1. InSi2VO8 (I-4m2): DFT-PBE unit cell dimension a 6.470 Å, unit cell dimension c 5.976 Å, mass per unit volume 4.646 g/cm3, mean nearest-neighbour (NN) spacing 1.711 Å